First-principles data

AlGa3N4 (010) surface (space group Pm, #6); r²SCAN+rVV10; specific surface energy 2.39 J m-2
SbAs (antimony arsenide) (space group R3m, #160); LDA; bulk modulus K 55 GPa
Y3RbO5 (space group Pnma, #62); r²SCAN; cell volume per atom 17.1 Å3/atom
Ca3Ti2O7 (space group Cmc21); r²SCAN; E_form -3.42 eV atom⁻¹ [measured: formation enthalpy = -3999.1 kJ/mol (298 K)]
SnBi2Se4 (space group R-3m, #166); HSE06 (remark: without spin-orbit coupling); calculated band gap 0.57 eV
AgZr4N2 (023) surface (space group Cmcm, #63); r²SCAN; specific surface energy 1.78 J m-2
CdMg3Se4 (space group P-43m, #215), Tl_Cd center; the study of a defect (r²SCAN+rVV10, against HSE06's band edges); defect formation energy at mid-gap under the most favorable growth conditions 0.46 eV
Ga2LaCa (space group Amm2, #38); r²SCAN; minimum site-exchange energy of two unlike atoms 0.09 eV
Al2InN3 (space group Cmc21, #36); HSE06; calculated band gap 3.54 eV
CdCa2Se3 (space group C2/c, #15); r²SCAN+rVV10; elastic shear modulus 33 GPa; Young's modulus 84 GPa
Sn2CdTb (211) surface (space group P4/mmm, #123); r²SCAN; vacuum work function 3.79 eV
N2O4 (nitrogen tetroxide) (space group P21/c, #14); r²SCAN+rVV10; E_form -0.23 eV atom⁻¹